With PBEsol, we obtain for the (1 1 0) surface of Ta₂VW₃ (#123) (t_film = 4.5 Å) an electronic DOS in a window of about ±0.2 eV centered on the Fermi energy of 1.297 states/eV per atom.

Calculations on the (101̄0) surface of Ca₃Pt₂In₃ (#189) (t_film = 12.7 Å) with optB88-vdW (remark: doubtful) yield an electronic DOS in a window of about ±0.2 eV centered on the Fermi energy of 0.546 states/eV per atom.

With PBEsol, we obtain for the (101̄0) surface of Nb₃CN₂ (#189) (t_film = 8.9 Å) an electronic DOS in a window of about ±0.2 eV centered on the Fermi energy of 0.579 states/eV per atom.

Calculations on the (112̄0) surface of AuSn₂Sb (#166) (t_film = 6.3 Å) with HSE06 yield an electronic DOS in a window of about ±0.2 eV centered on the Fermi energy of 0.393 states/eV per atom.

Calculations on the (101̄0) surface of Ru₅Co (#155) (t_film = 6.6 Å) with HSE06 yield an electronic DOS in a window of about ±0.2 eV centered on the Fermi energy of 0.549 states/eV per atom, a degree of spin polarisation around EF of 5.67 % and a maximum site-projected spin moment of 2.365 μ_B.

With LDA (VWN), we obtain for MnAu₃ (#194) (remark: not the ground state) an electronic DOS in a window of about ±0.2 eV centered on the Fermi energy of 0.517 states/eV per atom, a degree of spin polarisation around EF of -36.36 % and a maximum site-projected spin moment of 3.990 μ_B.

With r2SCAN, we obtain for MnAl (I41/amd) an electronic DOS in a window of about ±0.2 eV centered on the Fermi energy of 0.339 states/eV per atom, an average Fermi velocity of 4.862 10⁵ m/s, a degree of spin polarisation around EF of -24.77 % and a maximum site-projected spin moment of 3.070 μ_B. When MnAl (τ, P4/mmm) is measured, the ordered moment is 1.94 μB (for Mn).

Calculations on a film, in (001) orientation, of TiTaSn (about 7 Å thick, with aluminum in place of the outermost tin) with optB86b-vdW yield an electronic DOS in a window of about ±0.2 eV centered on the Fermi energy of 1.456 states/eV per atom.

With PBEsol, we obtain for the (101̄0) surface of TiNbSi (#189) (t_film = 5.9 Å) an electronic DOS in a window of about ±0.2 eV centered on the Fermi energy of 1.194 states/eV per atom.

With PBEsol, we obtain for the (101) surface of Y2ScCu3 (P4/mmm) (12.7 Å film) an electronic DOS in a window of about ±0.2 eV centered on the Fermi energy of 0.706 states/eV per atom.

Calculations on a freestanding sheet of AgSb₂Te₄ (#166) (thickness of 2 layers) with HSE06+D3(BJ) yield an electronic DOS in a window of about ±0.2 eV centered on the Fermi energy of 0.392 states/eV per atom.

With HSE06, we obtain for Sr₂NiCuP₂ (#187) an electronic DOS in a window of about ±0.2 eV centered on the Fermi energy of 0.191 states/eV per atom.

With HSE06, we obtain for a film, in (110) orientation, of Ca₂PdAu (film thickness ~10 Å) an electronic DOS in a window of about ±0.2 eV centered on the Fermi energy of 0.331 states/eV per atom.

With vdW-DF3-opt1, we obtain for the (0 1 0) surface of VCr₅ (#65) (t_film = 12.0 Å) an electronic DOS in a window of about ±0.2 eV centered on the Fermi energy of 0.798 states/eV per atom.

With r2SCAN, we obtain for the (101̄0) surface of BaNi₂Ge (#194) (t_film = 10.7 Å) (remark: doubtful) an electronic DOS in a window of about ±0.2 eV centered on the Fermi energy of 0.684 states/eV per atom.

Calculations on the (110) surface of Ca3Ir2B (C2/c) (12.2 Å film) with r2SCAN+SOC yield an electronic DOS in a window of about ±0.2 eV centered on the Fermi energy of 0.386 states/eV per atom.